First-principles data

Crystal; Symmetry; Case; Method; Theoretical band gap [eV]
L12 NbCo3; Pm-3m; [001] axis strained uniaxially by +1.6%; WC; 0.0